DFT results

At the PET-OMat-S (machine-learned potential) level, PtMg3 in Pm-3m shows a Poisson's ratio (Hill average) of 0.294, a longitudinal speed of sound in a polycrystal of 4.225 km/s, a transverse speed of sound in a polycrystal of 2.280 km/s and an elastic Debye temperature of 289.2 K.